DFT results

PBE0 predicts that ordered AlAs₀.₅Sb₀.₅ [P3m1] (ε_biax = +1% in the (0001) plane, all other strains zero) has a calculated smallest valence-to-conduction band gap at the same k-point of 1.478 eV.